Simulation summary

With ωB97M-V without VV10//ωB97X-D3(BJ), we obtain for gaseous Ga(EtCp)Me2 (name: (ethylcyclopentadienyl)dimethylgallium) a dipole moment of 0.78 D.
Calculations on gaseous PMe (name: methylphosphorus) with ωB97M-V without VV10//ωB97X-D3(BJ) yield a dipole moment of 1.34 D.
Calculations on gaseous Hf(N(SiH3)2)Cl3 with ωB97X-D3(BJ) yield a dipole moment of 2.63 D.
With PBE0-D3(BJ), we obtain for gaseous [V(OiPr)4]2 (remark: a ground state's spin is unsure) a dipole moment of 0.00 D, a HOMO energy of -6.33 eV, a theoretical HOMO-LUMO gap of 4.43 eV, a zero-point energy of 2076.0 kJ/mol, a standard entropy at 298 K of 1096 J/(mol K) and a harmonic wavenumber of the strongest infrared band of 658 cm-1.
With PBE0-D3(BJ), we obtain for gaseous Ge(OiPr)4 a dipole moment of 0.02 D, a HOMO energy of -7.81 eV, a theoretical HOMO-LUMO gap of 7.57 eV, a zero-point energy of 1035.5 kJ/mol, a standard entropy at 298 K of 668 J/(mol K) and a harmonic wavenumber of the strongest infrared band of 1008 cm-1.
With ωB97M-V without VV10//ωB97X-D3(BJ), we obtain for gaseous ZnMe2(PMe3) (name: dimethyl(trimethylphosphine)zinc) a dipole moment of 4.50 D.
With ωB97X-D3(BJ), we obtain for gaseous SiH3OH a dipole moment of 1.35 D.
With scalar-relativistic r²SCAN, we obtain for a pair of neutral Ne and I atoms in vacuum (lowest electronic state found, positive when I carries the partial positive charge) a dipole moment (1.1 Å apart) of -1.74 D, a dipole moment (1.2 Å apart) of -2.15 D, a dipole moment (1.3 Å apart) of -2.50 D, a dipole moment (1.4 Å apart) of -2.81 D, a dipole moment (1.5 Å apart) of -2.99 D and a dipole moment (1.6 Å apart) of -2.94 D.
With ωB97M-V without VV10//ωB97X-D3(BJ), we obtain for gaseous GeH(OH)2 (name: hydridodihydroxogermanium) a dipole moment of 2.05 D.
With ωB97M-V without VV10//ωB97X-D3(BJ), we obtain for gaseous AlH2(OtBu) (name: (tert-butoxo)dihydridoaluminium) a dipole moment of 1.21 D.
Calculations on gaseous Hf(NMe2)3(OMe) (name: tris(dimethylamido)(methoxo)hafnium) with ωB97M-V without VV10//ωB97X-D3(BJ) yield a dipole moment of 0.37 D.
With ωB97X-D3(BJ), we obtain for gaseous SiH2ClOCH(CH3)2 a dipole moment of 1.83 D.
Calculations on a pair of neutral Br and W atoms in vacuum (lowest electronic state found, positive when W carries the partial positive charge) with scalar-relativistic r²SCAN yield a dipole moment (0.8 Å apart) of -2.91 D, a dipole moment (0.9 Å apart) of -2.21 D, a dipole moment (1 Å apart) of -1.50 D, a dipole moment (1.1 Å apart) of -2.20 D, a dipole moment (1.2 Å apart) of -1.24 D and a dipole moment (1.3 Å apart) of -0.69 D.
Calculations on gaseous InCl2(NC4H8) (NC4H8: pyrrolidino) with PBE0-D3(BJ) yield a dipole moment of 3.27 D, a HOMO energy of -6.68 eV, a theoretical HOMO-LUMO gap of 4.70 eV, a zero-point energy of 317.5 kJ/mol, a standard entropy at 298 K of 436 J/(mol K) and a harmonic wavenumber of the strongest infrared band of 2972 cm-1.
Calculations on a pair of neutral Si and La atoms in vacuum (lowest electronic state found, positive when La carries the partial positive charge) with scalar-relativistic r²SCAN yield a dipole moment (0.6 Å apart) of 3.04 D, a dipole moment (0.7 Å apart) of 3.50 D, a dipole moment (0.8 Å apart) of 4.95 D, a dipole moment (0.9 Å apart) of 5.56 D, a dipole moment (1 Å apart) of 5.08 D and a dipole moment (1.1 Å apart) of 3.71 D.
With ωB97X-D3(BJ), we obtain for gaseous RhH(NH2)Cp a dipole moment of 2.18 D.
Calculations on a pair of neutral Sr and Cs atoms in vacuum (lowest electronic state found, positive when Cs carries the partial positive charge) with scalar-relativistic r²SCAN yield a dipole moment (0.8 Å apart) of 0.64 D, a dipole moment (0.9 Å apart) of 1.22 D, a dipole moment (1 Å apart) of 1.90 D, a dipole moment (1.1 Å apart) of 1.93 D, a dipole moment (1.2 Å apart) of 1.10 D and a dipole moment (1.3 Å apart) of 0.50 D.
With scalar-relativistic r²SCAN, we obtain for a pair of neutral Sc and Cu atoms in vacuum (lowest electronic state found, positive when Cu carries the partial positive charge) a dipole moment (0.2 Å apart) of 1.26 D, a dipole moment (0.25 Å apart) of 1.39 D, a dipole moment (0.3 Å apart) of -1.54 D, a dipole moment (0.35 Å apart) of -0.73 D, a dipole moment (0.4 Å apart) of -2.87 D and a dipole moment (0.45 Å apart) of -5.14 D.
Calculations on gaseous CF3CHO with PBE0-D3(BJ) yield a dipole moment of 1.70 D, a HOMO energy of -8.77 eV, a theoretical HOMO-LUMO gap of 6.59 eV, a zero-point energy of 87.8 kJ/mol and a standard entropy at 298 K of 314 J/(mol K).
Calculations on gaseous Mo(SiH3O)2F2 with ωB97X-D3(BJ) yield a dipole moment of 1.39 D.
Calculations on a pair of neutral Al and Si atoms in vacuum (lowest electronic state found, positive when Si carries the partial positive charge) with scalar-relativistic r²SCAN yield a dipole moment (0.125 Å apart) of 0.59 D, a dipole moment (0.15 Å apart) of 0.73 D, a dipole moment (0.2 Å apart) of 0.77 D, a dipole moment (0.25 Å apart) of 0.78 D, a dipole moment (0.3 Å apart) of 0.69 D and a dipole moment (0.35 Å apart) of 0.35 D.
Calculations on gaseous GeCl4(OMe2) with PBE0-D3(BJ) yield a dipole moment of 1.82 D, a HOMO energy of -7.68 eV, a theoretical HOMO-LUMO gap of 5.32 eV, a zero-point energy of 227.5 kJ/mol, a standard entropy at 298 K of 487 J/(mol K) and a harmonic wavenumber of the strongest infrared band of 456 cm-1.
Calculations on gaseous ZnH(OMe) with PBE0-D3(BJ) yield a dipole moment of 1.13 D, a HOMO energy of -7.35 eV, a theoretical HOMO-LUMO gap of 6.81 eV, a zero-point energy of 125.3 kJ/mol, a standard entropy at 298 K of 296 J/(mol K) and a harmonic wavenumber of the strongest infrared band of 1149 cm-1.
With scalar-relativistic r²SCAN, we obtain for a pair of neutral Rb and Cs atoms in vacuum (lowest electronic state found, positive when Cs carries the partial positive charge) a dipole moment (0.8 Å apart) of -0.31 D, a dipole moment (0.9 Å apart) of 0.00 D, a dipole moment (1 Å apart) of 0.06 D, a dipole moment (1.1 Å apart) of 0.35 D, a dipole moment (1.2 Å apart) of 1.09 D and a dipole moment (1.3 Å apart) of 1.11 D.